We ran HSE06 on substitutional defect Si_S in an unsupported 2H-MoS2 sheet one monolayer thick (remark: such values missed their lab check) and found that its (+2/+1) double donor level above the valence band is -0.44 eV, its (+2/+1) double donor level below the conduction band is 2.66 eV, its defect level ε(+2/+1) with respect to the vacuum level is -6.82 eV, its (+1/0) donor level above the valence band is -0.10 eV, its donor ionization energy (+1/0) is 2.32 eV and its defect level ε(+1/0) with respect to the vacuum level is -6.47 eV. We ran PBEsol on H in an interstitial site at the commensurate RuAl(110)/TaN(0001) interface, TaN in the WC-type structure with Ta termination (1 solute per 1.51 nm², 6:10 surface unit cell match, twist angle 24.7°, TaN strain 1.6% and -0.5%) (remark: not checked against measurements; an idealized interface, with no sites tried inside the TaN) and found that its E_seg at the most stable site, relative to a bulk RuAl interstitial site (negative = bound) is -0.46 eV.